Al2AsSb (R3m), +3% uniaxial strain along [11-20], other dimensions held by PBE0 → computed smallest direct gap 1.488 eV
InAlPSb (Pmm2) by DFT (PBE) → bulk modulus 54 GPa